r2SCAN shifted to the HSE06 gap run on monoclinic RuOsSb4 (P2/m) finished: theoretical energy difference ΔE (absorption onset minus band gap) = 0.63 eV, direct absorption edge (α = 10 μm⁻¹) = 1.55 eV, direct absorption coefficient at 589 nm = 16 per μm, ideal solar cell efficiency η (thickness L = 0.5 μm, direct absorption) = 10.9 %
r²SCAN run on rhombohedral LaCo3Si7 (R-3c) finished: bulk modulus B_0 = 151 GPa
r²SCAN run on hexagonal Ta2RhGa3 (P63/mmc) finished: electronic DOS at the Fermi energy = 0.51 per eV per atom
r²SCAN run on orthorhombic La2Ni4In5 (Fmmm) finished: energy width ΔE of the hyperbolic window = 0.00 eV, mean ε2 over 800–2500 nm (interband only, no Drude term) = 42